formula  case  theory  result
fourth intermediate in the aqueous cleavage of the Si-N bond of Si(NH2)2(OH)-N(SiH3)2 (a cluster model of silicon nitride) by water (helped by H3PO4)  3 further explicit waters, etchant at 1 mol/L, associative path; at this point: adduct  B3LYP-D4/C-PCM  Si–N(leaving group) distance 1.825 Å
seventh transition state in the aqueous cleavage of the Si-N bond of Si(NH2)2F-NHSiH3 (a cluster model of silicon nitride) by NH2OH (by its O)  3 further explicit waters, etchant at 1 mol/L, associative path; at this point: H transfer  B3LYP-D4/C-PCM  Si–N(leaving group) distance 2.019 Å; absolute value of the imaginary frequency 1002 cm-1
second TS of H2SO4-promoted hydrolytic Si–N bond scission in aqueous Si(NH2)2F-NHSiH3 (a molecular model of silicon nitride)  3 further explicit waters, etchant at 1 mol/L, its parts already together, associative path; at this point: 2 H transfers  B3LYP-D4/C-PCM  Si–N(leaving group) distance 1.713 Å; absolute value of the imaginary frequency 267 cm-1
fifth intermediate in the aqueous cleavage of the Si-N bond of Si(NHSiH3)(NH2)2-NHSiH3 (a cluster model of silicon nitride) by water (helped by H3PO4)  3 further explicit waters, etchant at 1 mol/L, associative path; at this point: adduct  B3LYP-D4/C-PCM  Si–N(leaving group) distance 2.012 Å; new-bond length d(Si–O) 1.650 Å; angle subtended at the central atom by the added group and the leaving group 91 degrees
fourth intermediate in the aqueous cleavage of the Si-N bond of Si(NH2)2F-NHSiH3 (a cluster model of silicon nitride) by H2SO4  3 further explicit waters, etchant at 1 mol/L, its parts already together, associative path; at this point: adduct  B3LYP-D4/C-PCM  Si–N(leaving group) distance 1.773 Å
reactant complex of the gas-phase reaction Zr(N(CH3)2)4 + SiH(NH2)3 → ZrH(N(CH3)2)3 + Si(NH2)3(N(CH3)2)  singlet; second reactant: a molecular model of a hydride on nitride; surface modeled: silicon nitride  ωB97X-D3(BJ)  Si-N bond distance (bond that forms during the reaction) 3.27 Å; Mayer bond index of the Si-N bond that the reaction creates 0.02
first transition state in the aqueous cleavage of the Si-N bond of Si(OH)2-NH in the ring Si(OH)2NH(SiH2NH)2 (a cluster model of silicon nitride) by OH⁻  3 further explicit waters, etchant at 1 mol/L, associative path; at this point: Si-O forms  B3LYP-D4/C-PCM  Si–N(leaving group) distance 1.759 Å; absolute value of the imaginary frequency 178 cm-1; silicon–oxygen separation along the forming bond 2.363 Å; angle between the incoming and leaving groups at the reaction center 178 degrees
fourth intermediate in the aqueous cleavage of the Si-N bond of Si(NH2)3-NHSi(OH)3 (a cluster model of silicon nitride) by HF with H3O⁺  3 further explicit waters, etchant at 1 mol/L, its parts already together, associative path; at this point: adduct  B3LYP-D4/C-PCM  Si–N(leaving group) distance 1.788 Å
HN(CH3)2···cyclo[OSiH2OSiH2OSiH2] reactant complex leading to CH3N(CH3)SiH2OSiH2OSiH2OH in the gas phase  singlet; second reactant: a molecular model of a siloxane ring of three Si; surface modeled: silica  ωB97X-D3(BJ)  Si-N bond distance (bond that forms during the reaction) 2.24 Å; Mayer bond index of the Si-N bond that the reaction creates 0.36
the sixth transition state in the aqueous cleavage of the Si-N bond of Si(NH2)2F-NHSiH3 (a cluster model of silicon nitride) by water (helped by NH4⁺)  3 further explicit waters, etchant at 1 mol/L, associative path; at this point: 2 H transfers  B3LYP-D4/C-PCM  Si–N(leaving group) distance 1.896 Å; absolute value of the imaginary frequency 1010 cm-1
the transition state of the gas-phase reaction Si(CH3)3(N(CH3)2) + Si(OH)(CH3)(OSiH3)2 → Si(CH3)(OSiH3)2(OSi(CH3)3) + HN(CH3)2  singlet path; second reactant: a molecular model of a silanol beside a methyl; surface modeled: a low-k organosilicate  ωB97X-D3(BJ)  breaking Si–N bond length 1.90 Å; Si–N Mayer BO (bond being broken) 0.76; breaking H–O bond length 1.61 Å; H–O Mayer BO (bond being broken) 0.14; interatomic distance R(Si-O) of the incipient bond 2.31 Å; BO_Mayer(Si–O) of the forming bond 0.28
the first intermediate in the aqueous cleavage of the Si-N bond of Si(NH2)3-N(CH3)SiH3 (a cluster model of SiCN) by water  3 further explicit waters, in pure water, associative path; at this point: adduct  B3LYP-D4/C-PCM  Si–N(leaving group) distance 1.752 Å; new-bond length d(Si–O) 1.757 Å; angle subtended at the central atom by the added group and the leaving group 96 degrees
first intermediate in the aqueous cleavage of the Si-N bond of Si(OSiH3)3-NHSiH3 (a cluster model of silicon oxynitride) by F⁻  3 further explicit waters, etchant at 1 mol/L, associative path; at this point: adduct  B3LYP-D4/C-PCM  Si–N(leaving group) distance 1.753 Å
third intermediate in the aqueous cleavage of the Si-N bond of Si(NH2)3-NHSiH3 (a cluster model of silicon nitride) by acetic acid  3 further explicit waters, etchant at 1 mol/L, associative path; at this point: adduct  B3LYP-D4/C-PCM  Si–N(leaving group) distance 1.831 Å
second intermediate in the aqueous cleavage of the Si-N bond of Si(NH2)3-N(CH3)SiH3 (a cluster model of SiCN) by acid hydrolysis with H3O⁺  3 further explicit waters, etchant at 1 mol/L, associative path; at this point: adduct  B3LYP-D4/C-PCM  Si–N(leaving group) distance 1.758 Å; new-bond length d(Si–O) 1.809 Å; angle subtended at the central atom by the added group and the leaving group 96 degrees
the third intermediate in the aqueous cleavage of the Si-N bond of Si(NH2)F2-NHSiH3 (a cluster model of silicon nitride) by water  3 further explicit waters, in pure water, associative path; at this point: adduct  B3LYP-D4/C-PCM  Si–N(leaving group) distance 1.719 Å; new-bond length d(Si–O) 1.661 Å; angle subtended at the central atom by the added group and the leaving group 124 degrees
first intermediate in the aqueous cleavage of the Si-N bond of Si(NH2)3-N(CH3)2 (a cluster model of SiCN) by acid hydrolysis with H3O⁺  3 further explicit waters, etchant at 1 mol/L, associative path; at this point: adduct  B3LYP-D4/C-PCM  Si–N(leaving group) distance 2.002 Å; new-bond length d(Si–O) 1.966 Å; angle subtended at the central atom by the added group and the leaving group 178 degrees
the reactant complex of the gas-phase reaction Si(CH3)3(N(CH3)2) + cyclo[OSiH2OSiH2OSiH2] → Si(CH3)3(OSiH2OSiH2OSiH2N(CH3)2)  singlet; second reactant: a molecular model of a siloxane ring of three Si; surface modeled: silica  ωB97X-D3(BJ)  length of the Si–N bond that is cleaved in the reaction 1.79 Å; Mayer bond order of the Si–N bond broken in the reaction 0.88; length of the Si–O bond that is cleaved in the reaction 1.66 Å; Mayer bond order of the Si–O bond broken in the reaction 1.00; Si-O bond distance (bond that forms during the reaction) 3.16 Å; Mayer bond index of the Si-O bond that the reaction creates 0.00
first transition state in the aqueous cleavage of the Si-N bond of Si(NHSiH3)2(OH)-NHSiH3 (a cluster model of silicon nitride) by HF with H3O⁺  3 further explicit waters, etchant at 1 mol/L, its parts already together, associative path; at this point: Si-F forms and 2 H transfers  B3LYP-D4/C-PCM  Si–N(leaving group) distance 1.860 Å; absolute value of the imaginary frequency 159 cm-1; silicon–fluorine separation along the forming bond 2.429 Å; angle between the incoming and leaving groups at the reaction center 173 degrees
first activated complex in the rupture of the Si–N bond of Si(NHSiH3)2F–NHSiH3 (a cluster mimicking silicon nitride) by OH⁻ in aqueous medium  3 further explicit waters, etchant at 1 mol/L, associative path; at this point: Si-O forms and H transfer  B3LYP-D4/C-PCM  Si–N(leaving group) distance 1.714 Å; absolute value of the imaginary frequency 111 cm-1; silicon–oxygen separation along the forming bond 2.333 Å; angle between the incoming and leaving groups at the reaction center 85 degrees
fourth intermediate in the aqueous cleavage of the Si-N bond of Si(NH2)3-NHSi(CH3)3 (a cluster model of SiCN) by acid hydrolysis with H3O⁺  3 further explicit waters, etchant at 1 mol/L, associative path; at this point: adduct  B3LYP-D4/C-PCM  Si–N(leaving group) distance 1.853 Å; new-bond length d(Si–O) 1.629 Å; angle subtended at the central atom by the added group and the leaving group 111 degrees
the third transition state in the aqueous cleavage of the Si-N bond of Si(NH2)3-NHBH2 (a cluster model of SiBN) by acid hydrolysis with H3O⁺  3 further explicit waters, etchant at 1 mol/L, associative path; at this point: Si-O forms and 2 H transfers  B3LYP-D4/C-PCM  Si–N(leaving group) distance 1.811 Å; absolute value of the imaginary frequency 1031 cm-1; silicon–oxygen separation along the forming bond 1.959 Å; angle between the incoming and leaving groups at the reaction center 172 degrees
fourth transition state in the aqueous cleavage of the Si-N bond of Si(NHSiH3)(NH2)2-NHSiH3 (a cluster model of silicon nitride) by acid hydrolysis with H3O⁺  3 further explicit waters, etchant at 1 mol/L, associative path; at this point: H transfer  B3LYP-D4/C-PCM  Si–N(leaving group) distance 1.815 Å; absolute value of the imaginary frequency 731 cm-1
first intermediate in the aqueous cleavage of the Si-N bond of Si(NH2)2-NH in the ring Si(NH2)2NH(SiH2NH)2 (a cluster model of silicon nitride) by HF2⁻  3 further explicit waters, etchant at 1 mol/L, associative path; at this point: adduct  B3LYP-D4/C-PCM  Si–N(leaving group) distance 1.753 Å; new-bond length d(Si–F) 1.728 Å; angle subtended at the central atom by the added group and the leaving group 92 degrees
gaseous Si(NMe2)2(OH)2  -  PBE0-D3(BJ)  Si-N bond distance, center to ligand 1.701 Å; Si-O bond distance, center to ligand 1.651 Å; IAO net atomic charge on the central silicon atom 1.65 e; Bader partial charge on the Si centre 3.21 e
fifth intermediate in the aqueous cleavage of the Si-N bond of Si(NHSiH3)(NH2)2-NHSiH3 (a cluster model of silicon nitride) by HF2⁻  3 further explicit waters, etchant at 1 mol/L, associative path; at this point: adduct  B3LYP-D4/C-PCM  Si–N(leaving group) distance 2.068 Å; new-bond length d(Si–F) 1.725 Å; angle subtended at the central atom by the added group and the leaving group 178 degrees
second transition state in the aqueous cleavage of the Si-N bond of Si(NHSiH3)3-NH2 (a cluster model of silicon nitride) by water  3 further explicit waters, in pure water, associative path; at this point: Si-N breaks  B3LYP-D4/C-PCM  Si–N(leaving group) distance 2.507 Å; absolute value of the imaginary frequency 106 cm-1
third intermediate in the aqueous cleavage of the Si-N bond of Si(NH2)3-NHSiH3 (a cluster model of silicon nitride) by water (helped by H2PO4⁻)  3 further explicit waters, etchant at 1 mol/L, associative path; at this point: adduct  B3LYP-D4/C-PCM  Si–N(leaving group) distance 2.003 Å; new-bond length d(Si–O) 1.660 Å; angle subtended at the central atom by the added group and the leaving group 90 degrees
second intermediate in the aqueous cleavage of the Si-N bond of Si(NH2)3-N(SiH3)2 (a cluster model of silicon nitride) by water (helped by ethylenediamine)  3 further explicit waters, etchant at 1 mol/L, associative path; at this point: adduct  B3LYP-D4/C-PCM  Si–N(leaving group) distance 1.776 Å; new-bond length d(Si–O) 1.712 Å; angle subtended at the central atom by the added group and the leaving group 100 degrees
third transition state in the aqueous cleavage of the Si-N bond of Si(NH2)3-NHSiH3 (a cluster model of silicon nitride) by acid hydrolysis with H3O⁺  3 further explicit waters, etchant at 1 mol/L, associative path; at this point: Si-O forms  B3LYP-D4/C-PCM  Si–N(leaving group) distance 1.736 Å; absolute value of the imaginary frequency 58 cm-1; silicon–oxygen separation along the forming bond 2.577 Å; angle between the incoming and leaving groups at the reaction center 178 degrees
fourth transition state in the aqueous cleavage of the Si-N bond of Si(NHSiH3)F2-NHSiH3 (a cluster model of silicon nitride) by F⁻  3 further explicit waters, etchant at 1 mol/L, associative path; at this point: Si-N breaks  B3LYP-D4/C-PCM  Si–N(leaving group) distance 2.563 Å; absolute value of the imaginary frequency 107 cm-1
transition state of the gas-phase reaction Si(CH3)3(N(CH3)2) + HOSiH2OSiH2OH → Si(CH3)3(OSiH2OSiH2OH) + HN(CH3)2  singlet path; second reactant: a molecular model of a pair of neighbouring silanols; surface modeled: silica  ωB97X-D3(BJ)  breaking Si–N bond length 1.91 Å; Si–N Mayer BO (bond being broken) 0.74; breaking H–O bond length 1.73 Å; H–O Mayer BO (bond being broken) 0.10; interatomic distance R(Si-O) of the incipient bond 2.30 Å; BO_Mayer(Si–O) of the forming bond 0.29